First-principles data

- AgSbTeO6 in P-31c: r²SCAN shifted to the HSE06 gap calculated blueshift of the absorption onset from the bandgap 0.63 eV, direct-transition absorption onset at α = 10 × 10⁴ cm⁻¹ 4.06 eV, α_direct at λ = 589 nm 0.00 per μm, maximum theoretical PV efficiency for a 0.5-micrometer-thick absorber (direct absorption only) 8.7 %